Calculated properties

rev-vdW-DF2 gives CH$_2$CH adsorbed on the W(110) surface a shortest adsorbate-to-substrate C–W bond distance of 2.20 Å, a shortest adsorbate-to-substrate H–W bond distance of 2.06 Å, a maximum C–H bond distance in the adsorbate of 1.16 Å and a length of the C–C bond in the adsorbed state of 1.49 Å.